At the PBEsol level, Pt3NiGeSi3 [Pm] (+2% uniaxial strain along [100]) shows a maximum distance from Ge to its first-shell neighbors of 2.796 angstrom and an average lateral strain of -0.712 %.
According to PBEsol, Ge₃Si₁₁ [No. 44] (pressure: 1.5 GPa) has a maximum distance from Ge to its first-shell neighbors of 2.378 angstrom and a volume change of -1.619 %.